DFT results

Q: What does HSE06 give for Li$_{2}$TaVO$_{6}$ [R3]?
A: The magnetic moment per atom is 0.0 Bohr magnetons per atom.

Q: What does HSE06 give for K$_{2}$MgH$_{4}$ [I4/mmm]?
A: The theoretical direct band gap is 4.96 eV.